(10$\bar{1}$0) surface of fluorinated wurtzite-type ZnO, 11.9 F atoms/nm², ligand transfer F* + SiCl(CH3)3 → Cl* + SiF(CH3)3, which hands Cl to a top Zn atom (originally bonded to 4 F and 1 O), cell area 1.34 nm²
functional: rev-vdW-DF2//r²SCAN+rVV10
remark: r2SCAN+rVV10 missed its lab check on barriers; a more strongly bound state lies off this path; the surface is metastable, as it has a lower form
overall activation barrier including product desorption (maximum energy increase from any state to a subsequent one): 0.65 eV

inward diffusion of P at the Al/Ir-terminated IrAl(110) surface, 2.0 P atoms/nm², from its most stable site on the surface to that 2.15 to 4.3 Å deep
functional: BEEF-vdW on rescaled rev-vdW-DF2 geometries
remark: not checked against measurements; a whole plane shifted sideways, so it may depend on the slab's size; a lower route may have been missed; the saddle leads to a state with a displaced host atom
energy barrier for the entire pathway, neglecting zero-point vibrational energy: 5.88 eV

α-cristobalite SiO$_{2}$(101) slab with 4.9 single Si–OH groups per square nanometer of surface, reaction O-H* + Sn(iPr)(NMe2)3 → O-Sn(iPr)(NMe2)2* + HNMe2 (first ligand exchange), simulation cell of area 1.63 nm²
functional: RPBE//r²SCAN+rVV10
remark: r2SCAN+rVV10 missed its lab check on barriers; no saddle was found; other bonds change too; the barrier from the intact adsorbed state is unknown
overall E$_{a}$ (max. rise from any state to a later state, incl. desorption): 0.00 eV

hydroxylated bixbyite Y$_{2}$O$_{3}$(111) (3.1 bridging OH nm⁻²), reaction O-H* + TiCl4 → O-TiCl3* + HCl (first ligand exchange), surface supercell of 1.94 nm²
functional: RPBE//r²SCAN+rVV10
remark: r2SCAN+rVV10 missed its lab check on barriers; a lower path may exist; other bonds change too
effective energy barrier including the desorption step (largest climb from any state to any later state): 0.71 eV

(2×1) dimer reconstruction of silicon (100) bearing one chemisorbed hydrogen atom on each dimer atom, reaction Si-H* + Zr(NEtMe)4 → Si-NEtMe* + ZrH(NEtMe)3 (ligand's swap with surface hydrogen), simulation cell of area 1.18 nm²
functional: r²SCAN+rVV10
remark: not checked against measurements; the saddle covers only part of the step
overall E$_{a}$ (max. rise from any state to a later state, incl. desorption): 1.30 eV

O diffusion toward the bulk at the Pd(111) surface, O overlayer of areal density 5.0 nm⁻² (3 atoms per cell), most weakly held atom penetrating from its optimal site on the surface to its optimal site no more than 2.15 Å beneath it, remainder left adsorbed
functional: BEEF-vdW on rescaled rev-vdW-DF2 geometries
remark: not checked against measurements
energy barrier for the entire pathway, neglecting zero-point vibrational energy: 0.93 eV

C penetration into RuAl(110) (Al/Ru termination), C at 1.3 at./nm², from its strongest binding site on the surface to its strongest within 2.15 Å below it
functional: rev-vdW-DF2
remark: not checked against measurements
energy barrier for the entire pathway, neglecting zero-point vibrational energy: 1.15 eV
ZPE(TS) − ZPE(IS): 0 eV
frequency prefactor evaluated at 300 °C: 3.1e+12 s⁻¹

O diffusion toward the bulk at the Ru(10$\bar{1}$0) surface, O overlayer of areal density 14.4 nm⁻² (10 atoms per cell), most weakly held atom penetrating from its optimal site on the surface to its optimal site no more than 2.15 Å beneath it, remainder left adsorbed
functional: RPBE on rescaled rev-vdW-DF2 geometries
remark: not checked against measurements; metastable, as a structure with a displaced host atom lies lower
energy barrier for the entire pathway, neglecting zero-point vibrational energy: 0.82 eV

F-covered monoclinic HfO$_{2}$($\bar{1}$11), 18.3 F atoms/nm², ligand transfer F* + HBr → Br* + HF, which hands Br to a top Hf atom (originally bonded to 5 F and 3 O), cell area 1.31 nm²
functional: r²SCAN+rVV10
remark: this method missed its lab check on barriers; a higher saddle may lie on the way; a lower path may exist; a surface atom is also pulled from its site; other bonds change too; the product has a lower form; the saddle covers only part of the step; the starting site has a lower form; the surface is metastable, as it has a lower form
overall activation barrier including product desorption (maximum energy increase from any state to a subsequent one): 1.51 eV

bare InP(110), etch step *PH2 + *PH → *P + PH3(g) (PH3 forming from PH2 and a neighbouring PH; once the site has reacted with 3 HCl), 1.47 nm² cell
functional: RPBE//r²SCAN+rVV10
remark: not checked against measurements; a better way to the gas may need less; a higher saddle may lie on the way; the initial surface may have a lower form; the reference surface relaxed to a lower form; the saddle covers only a later part of the step
overall activation barrier including product desorption (maximum energy increase from any state to a subsequent one): 0.84 eV

InF3(01-12), ligand transfer F* + AlCl3 → Cl* + AlFCl2, which hands Cl to a top In atom (originally bonded to 6 F), 1.17 nm² cell
functional: HSE06-D3(BJ)//r²SCAN+rVV10
remark: r2SCAN+rVV10 missed its lab check on barriers; a higher saddle may lie on the way; a lower path may exist; a more strongly bound state lies off this path
overall activation barrier including product desorption (maximum energy increase from any state to a subsequent one): 1.82 eV

F out-diffusion at the Si/Ti-terminated Ti$_{5}$Si$_{3}$(0001) surface, F adlayer at 10.4 at./nm² (5 at./cell), only the most weakly held atom starting below the surface, from its energetically preferred site within a depth of 2.15 Å to its preferred surface site
functional: BEEF-vdW on rescaled rev-vdW-DF2 geometries
remark: not checked against measurements
energy barrier for the entire pathway, neglecting zero-point vibrational energy: 2.21 eV

inward diffusion of P at the Mo(110) surface, 1.8 P atoms/nm², from its most stable site on the surface to that up to 2.15 Å deep
functional: rev-vdW-DF2
remark: not checked against measurements; the saddle leads to a state with a displaced host atom
energy barrier for the entire pathway, neglecting zero-point vibrational energy: 6.48 eV
ZPE(TS) − ZPE(IS): 0.01 eV
frequency prefactor evaluated at 300 °C: 1.9e+12 s⁻¹

β-phase Ga$_{2}$O$_{3}$(010) surface after hydroxylation, with areal densities of 5.8 nm⁻² for terminal OH and 5.8 nm⁻² for bridging OH, reaction O-H* + HfCl4 → O-HfCl3* + HCl (first ligand exchange), surface supercell of 1.37 nm²
functional: HSE06-D3(BJ)//r²SCAN+rVV10
remark: r2SCAN+rVV10 missed its lab check on barriers; a higher saddle may lie on the way; the path ends above the lowest product, and the step's own rise may be far lower
effective energy barrier including the desorption step (largest climb from any state to any later state): 1.81 eV

OH-terminated anatase TiO$_{2}$(001) with 4.7 terminal OH groups per nm², reaction O-H* + Ti(OEt)4 → O-Ti(OEt)3* + EtOH (first ligand exchange), surface supercell of 1.28 nm²
functional: rev-vdW-DF2//r²SCAN+rVV10
remark: r2SCAN+rVV10 missed its lab check on barriers; no saddle was found; other bonds change too; the barrier from the intact adsorbed state is unknown; the path ends above the lowest product, and the step's own rise may be far lower; the path is probably at a poor site
effective energy barrier including the desorption step (largest climb from any state to any later state): 0.50 eV

inward boron diffusion at ScSi(010) (Sc-terminated), axis convention c < a < b, 1.7 atoms/nm² of B, most stable adsorption site to most stable site at depth ≤ 2.15 Å
functional: BEEF-vdW on rescaled rev-vdW-DF2 geometries
remark: not checked against measurements
energy barrier for the entire pathway, neglecting zero-point vibrational energy: 0.59 eV